First-principles data

[r2SCAN] CaMg2 (Fd-3m): net magnetic moment μ = 0.00 μB per atom
[r2SCAN] AgReF6 (R-3): maximum magnetic moment on an individual atom = 0.93 μ_B
[r2SCAN] FeNi3 (P6_3/mmc): maximum magnetic moment on an individual atom = 3.16 μ_B, magnetic polarization J = 1.41 T, magnitude of the spin polarisation of the Fermi-level density of states = 60 %, energy of the lowest non-ferromagnetic order relative to the ferromagnetic state = 87 meV per magnetic atom [experiment: FeNi3 (Cu3Au type, Pm-3m): ordered moment 2.97 μB (for Fe, ordered, neutron diffraction); FeNi3 (Pm-3m): saturation magnetisation 1.265 T (300 K)]
[r²SCAN+U] Cr2O3(AsO4) (P1), metal: Li, role: cathode: V_avg (vs. Li, lower cutoff 1.5 V) = 3.53 V, specific capacity for lithium down to 1.5 V = 392 mAh/g, volume expansion on discharge to 1.5 V vs. Li metal = 10 %
[HSE06, on r²SCAN+rVV10's cells] ScSeBr (P3m1): strain-induced change in E_g (HSE06, 1% in-plane tension) = 18 meV
[r2SCAN] Mo3B2 (Cmmm): mean atomic volume = 11.4 A^3/atom
[r²SCAN+rVV10] CsC2N3 (P1): net magnetic moment μ = 0.00 μB per atom
[r2SCAN] BaPtAs (P-6m2): K_0 = 75 GPa
[r2SCAN] AgPbSF (P4bm): electronic part of the relative permittivity at the r²SCAN level = 7.47
[r²SCAN+rVV10] AgCoP2Se6 (C2/c): formation energy from the elements = -0.21 eV per atom
[PBE] PbCu2O4 (I41/a): density ρ = 7.61 g/cm3, E_hull (compound itself excluded from the hull) = 3 meV per atom, cohesive energy = 3.89 eV per atom, density of states at the Fermi level = 0.43 per eV per atom
[r²SCAN+rVV10] LiTlAs2O6 (P-3): density ρ = 6.07 g/cm3, E_hull (compound itself excluded from the hull) = 3 meV per atom, cohesive energy = 4.25 eV per atom
[r²SCAN+rVV10] Cs2PbHgF6 (R-3): mean atomic volume = 20.4 A^3/atom
[r2SCAN] Cs2RbHgF5 (Ima2): density ρ = 5.12 g/cm3, E_hull (compound itself excluded from the hull) = 27 meV per atom, cohesive energy = 3.26 eV per atom
[r2SCAN] HfRu11 (P-62m): net magnetic moment μ = 0.00 μB per atom
[HSE06] TlSbO3 (Pbcm): calculated energy band gap = 2.26 eV
[r2SCAN] Mn3Fe3Ta2O12 (P1): mean atomic volume = 11.0 A^3/atom
[r²SCAN+D4] (SCl2)(POCl3) (P1): formation energy from the elements = -0.86 eV per atom
[r2SCAN] Ta4W5Sn (R-3m): formation energy from the elements = -0.02 eV per atom
[HSE06] InAlCm2O6 (P21/c): calculated minimum vertical gap between the valence and conduction bands = 5.05 eV
[the learned potential PET-MAD, at its own relaxed structure and not DFT's] ThPaHf3P5 (P63mc): equilibrium volume predicted by a machine-learned interatomic potential = 20.10 A^3/atom, MLIP formation energy (MLIP-relaxed structures) = -1.486 eV per atom, formation energy with respect to competing phases, with relaxations and energies from the same ML interatomic potential = 65 meV per atom
[r2SCAN] FePtGe (F-43m): formation energy from the elements = -0.24 eV per atom
[r2SCAN] Ti4Be3Si3 (P21/m): density ρ = 3.85 g/cm3, E_hull (compound itself excluded from the hull) = 59 meV per atom, cohesive energy = 4.97 eV per atom, density of states at the Fermi level = 0.43 per eV per atom
[PBEsol] LuHf2TaO8 (Cmc2_1): net magnetic moment μ = 0.00 μB per atom
[r2SCAN] K2RuCuAs2 (P-4m2): density ρ = 4.75 g/cm3, E_hull (compound itself excluded from the hull) = 172 meV per atom, cohesive energy = 3.22 eV per atom, density of states at the Fermi level = 0.65 per eV per atom
[PBEsol] BiPa4Te3 (Im-3m): mean atomic volume = 25.2 A^3/atom
[r2SCAN] KLiMoO4 (P6_3): formation energy from the elements = -2.31 eV per atom
[r2SCAN] Zr2Nb4Al4C9 (R-3m): mean atomic volume = 11.6 A^3/atom
[r²SCAN+rVV10] Ti4Ta5C8Cl2 (P3m1): density ρ = 9.12 g/cm3, E_hull (compound itself excluded from the hull) = 20 meV per atom, cohesive energy = 7.66 eV per atom, density of states at the Fermi level = 0.32 per eV per atom
[r²SCAN+rVV10] KCo2As2 (I4/mmm): formation energy from the elements = -0.37 eV per atom
[r²SCANh] Li3AgO2 (Ibam): formation energy from the elements = -1.46 eV per atom
[HSE06] HfGeF8 (P4_2/m): calculated minimum vertical gap between the valence and conduction bands = 8.73 eV